Compound, Case, Functional, Remark, Result
Al0.5625Ga0.4375P0.6875Sb0.3125/Si1−xGex (x = 0.90625) heterojunction (substrate: Ge(110)), -, HSE06 + spin-orbit coupling, this method failed a lab check: barrier for electrons, conduction band discontinuity ΔEc (positive if higher in Si0.09375Ge0.90625) -0.102 eV
BiInO3/SrSnO3 heterojunction (substrate: KTaO3(001)), -, a dielectric-dependent hybrid + spin-orbit coupling, this method failed a lab check: barrier for electrons, conduction band discontinuity ΔEc (positive if higher in SrSnO3) -0.542 eV
"crystalline AlMo on top of a-ZrO2, with 4.5 interfacial O atoms per nm²", -, r2SCAN with HSE06 band edges, a learned potential made the glass; doubtful, hole injection barrier 4.115 eV
Ti3SiC2 on InGaAs2(001), -, r2SCAN with HSE06 band edges, this method failed a lab check: a barrier's change between two contacts on one III–V crystal; this method failed a lab check: a barrier's change between two nitrides or other such compounds on Si or Ge, electron injection barrier -0.28 eV; hole injection barrier 0.80 eV
BaTe2(100) with a LiO(10-10) overlayer, -, r2SCAN+rVV10 with HSE06 band edges, -, valence band discontinuity ΔEv (positive if higher in LiO) -0.28 eV; conduction band discontinuity ΔEc (positive if higher in LiO) 3.00 eV
SrSnO3/SrZrO3 heterojunction (substrate: BaSnO3(001)), -, a dielectric-dependent hybrid + spin-orbit coupling, this method failed a lab check: barrier for electrons, conduction band discontinuity ΔEc (positive if higher in SrZrO3) 2.038 eV
hexagonal YSi2(10-11)/CaMg2N2(0001), -, r2SCAN+rVV10, -, closest atomic contact across the interface 1.74 Å; interface dipole barrier 1.36 eV
MoSc on top of a-Al2O3, -, r2SCAN meta-GGA, a learned potential made the glass, electrode work function (WF) after interface cleavage 3.093 eV; work per unit area to separate the interface without relaxation 3.936 J/m^2
Pd3Pb/AlN(0001) contact, -, r2SCAN with HSE06 band edges, this method failed its lab check, electron injection barrier 2.72 eV; hole injection barrier 2.89 eV
MgO(100)/Ni(111), -, r2SCAN+rVV10, an idealized interface; this method failed its lab check, inverse interfacial capacitance density in the optical limit -1.1 m²/F; EOT adder in the frozen-ion approximation -0.4 Å
S-doped Ti5Si3(10-11)/Si(001) interface (S on Si site), 0.56×10¹⁴ cm⁻², r2SCAN meta-GGA, another sort of site lies lower; the contact is strongly strained; an idealized interface; this method failed its lab check, interfacial segregation energy (Si bulk reference) -2.93 eV; E_seg (relative to bulk Ti5Si3) -0.22 eV
TaSi2/N-terminated diamond(100) contact, -, r2SCAN with HSE06 band edges, this method failed its lab check, electron injection barrier 3.03 eV; hole injection barrier 2.27 eV